DFT results

compound  space group  case  functional  remark  result
MgCd4Se5  I-4  self-trapped hole  r2SCAN+rVV10  no self-trapped carrier was found  self-trapping energy E$_{ST}$ 0.00 eV
BaTe$_2$F$_{10}$  C2/c  excess electron self-trapped as a small polaron  r2SCAN+rVV10  -  self-trapping energy E$_{ST}$ 2.06 eV; level position below the CBM 4.73 eV; strain energy of the distorted lattice 2.67 eV; barrier height for site-to-site hopping 1.08 eV